Calculated properties

Al9 Nb1 Ta1 Ti1 (space group No. 42), zinc replacing aluminum (next to 8 Al, 1 Nb, 1 Ta and 2 Ti), 1 in 27; DFT-PBE; density of states within about 0.4 eV of the Fermi energy 0.299 states/eV per atom
C1 Ta1 W1 (space group No. 156), neutral tantalum antisite on the tungsten site, 27-atom cell; DFT-PBEsol; average outward displacement of the defect's nearest neighbors 0.006 Å; largest displacement magnitude among host-lattice atoms 0.015 Å
ordered AlSe<sub>0.5</sub>S<sub>0.5</sub>, cadmium replacing aluminum (next to 1 Al and 3 S) in a sheet, 7.14% Cd; RPBE (remark: doubtful); ionization potential 5.84 eV
Sr2ZrTiO6 (space group P4/mmm); SevenNet-0 (machine-learned potential); average volume per atom 13.5 Å³/atom
Ga4AlP5 (space group Imm2), (100) surface, 7.8 Å film; revPBE; calculated direct gap E<sub>g</sub>,dir 1.426 eV
Be2 Ca1 Ge2 (space group No. 129); DFT-PBE; length of lattice vector a 4.034 Å; c-axis length 9.862 Å [experiment: a = 4.02, c = 9.92 Å (Be2 Ca1 Ge2 type, X-ray diffraction)]
SnGeO4 (space group Pmn21), neutral Ge vacancy, 24-atom cell; DFT-PBEsol; average outward displacement of the defect's nearest neighbors 0.123 Å; largest displacement magnitude among host-lattice atoms 0.315 Å
Hf1 S1 Se1 (space group No. 156); optB88-vdW; calculated band-gap energy 0.69 eV